{"formula": "Ti6TaAlC4", "sg": "P-6m2", "case": "neutral C vacancy (site 2 of 2), 48-atom cell, from the pure elements", "xc": "r2SCAN+D3(BJ)-ATM", "E_f [eV]": 2.36}